Computed values

formula; symmetry; case; theory; result; experimental value
tetragonal CdCl2; P4_2/mnm; -; r2SCAN meta-GGA; "crystallographic density Dx 3.984 g/cm^3; mean distance to the closest neighbouring atom 2.622 Å; unit cell dimension a 6.229 Å; c-axis lattice parameter 3.938 Å; minimum nearest-neighbour distance for Cd 2.622 Å"; CdCl2 (rhombohedral, R-3m): density 4.08 g/cm³ (298 K)
rhombohedral In5GaN6; R3; -; r2SCAN meta-GGA; "crystallographic density Dx 6.780 g/cm^3; mean distance to the closest neighbouring atom 2.071 Å; unit cell dimension a 6.045 Å; c-axis lattice parameter 16.90 Å; average Ga-site bond length (4 nearest neighbors) 1.982 Å"; -
rhombohedral GeSb2Se4; R3m; -; r2SCAN+rVV10; "crystallographic density Dx 5.784 g/cm^3; mean distance to the closest neighbouring atom 2.766 Å; unit cell dimension a 3.985 Å; c-axis lattice parameter 39.58 Å; mean first-shell distance ⟨R⟩ for the Se site 2.892 Å"; -
LiCdH2; P4/mmm; -; r2SCAN meta-GGA; "crystallographic density Dx 4.250 g/cm^3; mean distance to the closest neighbouring atom 2.094 Å; unit cell dimension a 3.921 Å; c-axis lattice parameter 3.085 Å; average Cd-site bond length (4 nearest neighbors) 1.960 Å"; -
tetragonal Cd7Pb; P4/mmm; -; r2SCAN meta-GGA; "crystallographic density Dx 8.899 g/cm^3; mean distance to the closest neighbouring atom 3.128 Å; unit cell dimension a 4.525 Å; c-axis lattice parameter 9.061 Å; average Pb-site bond length (12 nearest neighbors) 3.267 Å"; -
In2GaAlN4; P3m1; P3m1 order with 10% unlike pairs; DFT (PBEsol); "crystallographic density Dx 6.034 g/cm^3; mean distance to the closest neighbouring atom 1.990 Å; unit cell dimension a 3.332 Å; c-axis lattice parameter 21.89 Å"; -
CrPtS4; P2/m; -; rev-vdW-DF2; "crystallographic density Dx 5.944 g/cm^3; mean distance to the closest neighbouring atom 2.369 Å; unit cell dimension a 5.002 Å; b 3.498 Å; c-axis lattice parameter 5.992 Å; lattice parameter β (conventional cell) 90.33 °"; -
hexagonal W3ReSe8; P-6m2; -; PBE+D3(BJ); "crystallographic density Dx 9.612 g/cm^3; mean distance to the closest neighbouring atom 2.531 Å; unit cell dimension a 3.276 Å; c-axis lattice parameter 25.46 Å; average Re-site bond length (6 nearest neighbors) 2.522 Å"; -